Calculated properties

Task: estimate the r²SCAN with HSE06 band edges result for the point defect Al_Sn in magnesium tin nitride (MgSnN₂) (I-42d, #122) (chemical potentials set by the host's decomposition products) (remark: further charges may be stable).
Answer: E_form at the VBM (q = +1) 3.02 eV, E_form at the VBM (q = 0) 2.05 eV and E_form at the VBM (q = -1) 2.76 eV